Computed values

monoclinic Al4CoB2O10 (P2_1/c, monoclinic), (001) facet, top layer O, then O and Al | r2SCAN+U | change in distance of the outermost O atoms from the slab midplane on relaxation 0.04 Å
triclinic Te2O3F2 (P-1, triclinic), (01-1) facet, top layer O, then TeF | r2SCAN+rVV10 | change in distance of the outermost O atoms from the slab midplane on relaxation 0.01 Å
monoclinic SrNaBO3 (P2_1/c, monoclinic), (001) facet, top layer Na, then O | r²SCAN | change in distance of the outermost Na atoms from the slab midplane on relaxation -0.14 Å
NbMn2P12 (C2/c), (10-1) surface, ending in P over 3 P | r²SCAN | change in distance of the outermost P atoms from the slab midplane on relaxation 0.13 Å
orthorhombic WO5P (Pna2_1, orthorhombic), (100) facet, top layer O, then P | r2SCAN+U | change in distance of the outermost O atoms from the slab midplane on relaxation 0.06 Å
tetragonal In2SeS2 (I4_1md, tetragonal), (110) facet, top layer In, then half a plane of S and Se | r2SCAN+rVV10 | change in distance of the outermost In atoms from the slab midplane on relaxation -0.51 Å
orthorhombic Na2Al2Si3O10·2H2O (Fdd2, orthorhombic), (100) facet, top layer half a plane of O, then SiOH, half a plane of O and O | r²SCAN | change in distance of the outermost O atoms from the slab midplane on relaxation -0.42 Å
orthorhombic Ni4Sc3Ge4 (Immm, orthorhombic), (121) facet, top layer Ni, then Ge | r²SCAN | change in distance of the outermost Ni atoms from the slab midplane on relaxation -0.29 Å
CeIr2Si2 (I4/mmm), (101) surface, ending in Si over Ir | r²SCAN | change in distance of the outermost Si atoms from the slab midplane on relaxation 0.10 Å
cubic GaAuTi6 (Pm-3, cubic), (111) facet, top layer half a plane of Au, then 3 Ti | r²SCAN | change in distance of the outermost Au atoms from the slab midplane on relaxation -0.20 Å
monoclinic Ga2MgF6 (C2/c, monoclinic), (010) facet, top layer 2 F, then 2 F and Mg | r²SCAN | change in distance of the outermost F atoms from the slab midplane on relaxation 0.02 Å
monoclinic VAgP2O7 (P2_1/c, monoclinic), (10-1) facet, top layer O (out of PO), then O, P (out of PO), O, O, P, 3 O, AgV, AgV, 3 O, P, O, O and PO | r2SCAN+U | change in distance of the outermost O atoms from the slab midplane on relaxation -0.13 Å
δ-WO3, (001) facet, top layer O, then WO2 | r²SCAN | change in distance of the outermost O atoms from the slab midplane on relaxation 0.18 Å
tetragonal CoSr2N2 (I4/mmm, tetragonal), (101) facet, top layer Sr, then N | r²SCAN | change in distance of the outermost Sr atoms from the slab midplane on relaxation -0.17 Å
tetragonal Sn2Cu2Y (P4/nmm, tetragonal), (100) facet, top layer Sn2Cu2Y, then Sn2Cu2Y | r²SCAN | change in distance of the outermost Y atoms from the slab midplane on relaxation -0.34 Å | change in distance of the outermost Cu atoms from the slab midplane on relaxation -0.11 Å | change in distance of the outermost Sn atoms from the slab midplane on relaxation 0.28 Å
monoclinic PtNi2 (C2/m, monoclinic), (100) facet, top layer half a plane of Ni, then NiPt | r²SCAN | change in distance of the outermost Ni atoms from the slab midplane on relaxation -0.19 Å
TiNbSn (Cmcm), (021) surface, ending in Sn over Nb | r²SCAN | change in distance of the outermost Sn atoms from the slab midplane on relaxation -0.21 Å
Cs(NH3)OH (P21/c), (011) surface, ending in H (out of NH2O) over NHO (out of NH2O) and CsH | r2SCAN+rVV10 | change in distance of the outermost H atoms from the slab midplane on relaxation 0.17 Å
cubic Pd3SrO4 (Pm-3n, cubic), (110) facet, top layer half a plane of SrO2, then Pd | r²SCAN | change in distance of the outermost O atoms from the slab midplane on relaxation -0.16 Å | change in distance of the outermost Sr atoms from the slab midplane on relaxation 0.02 Å
monoclinic SnCsCl3, (011) facet, top layer Cl, then Cl and 2 Cs | r2SCAN+rVV10 | change in distance of the outermost Cl atoms from the slab midplane on relaxation 0.13 Å
tetragonal RhMg2 (I4/mmm, tetragonal), (101) facet, top layer Mg, then Rh | r²SCAN | change in distance of the outermost Mg atoms from the slab midplane on relaxation 0.22 Å
Ba2LuIrO6 (Fm-3m), (110) surface, ending in 2 O over Ba2LuIrO2 | r²SCAN | change in distance of the outermost O atoms from the slab midplane on relaxation -0.15 Å
trigonal Ti6O (P-31m, trigonal), (10-10) facet, top layer 2 Ti, then Ti2O | r²SCAN | change in distance of the outermost Ti atoms from the slab midplane on relaxation -0.12 Å
tetragonal RhCaBN (P4/nmm, tetragonal), (100) facet, top layer RhCaBN, then RhCaBN | r²SCAN | change in distance of the outermost Ca atoms from the slab midplane on relaxation -0.18 Å | change in distance of the outermost Rh atoms from the slab midplane on relaxation 0.06 Å | change in distance of the outermost B atoms from the slab midplane on relaxation -0.19 Å | change in distance of the outermost N atoms from the slab midplane on relaxation -0.18 Å